- a-HfO2 with OH coverage of 6.7 nm⁻², surface O atom (bonded to H and Hf, and to Hf of the adsorbate; accepting an H bond from O; 1.7 Å below the adsorbate-free surface's top heavy atom) beside the adsorbed product of the step O-H* + Hf(NMe2)4 → O-Hf(NMe2)3* + HNMe2, adsorbed at an areal density of 0.84/nm²: r2SCAN+rVV10 (remark: one small patch, and a learned potential made the glass; the product may have lower forms) bond length d(O-H) 0.97 Å, bond length d(O-Hf) 2.30 Å, oxygen–hafnium bond distance to the adsorbate 2.22 Å, H···A distance as acceptor A in O–H···A 1.84 Å
- amorphous SiO2 with 4.1 OH per nm², band of the torsion of OH bonded to Si (2 modes per cell) at the reacting site before the step O-H* + O-MoCl4* → (O)2MoCl3* + HCl (earlier: MoCl5 binds at O-H and loses Cl as HCl), 1.5 nm² cell: r2SCAN+rVV10 (remark: such values missed their lab check in r2SCAN+rVV10; one small patch, and a learned potential made the glass) lower end of the band's harmonic frequency range 413 1/cm, highest harmonic frequency in the band 436 1/cm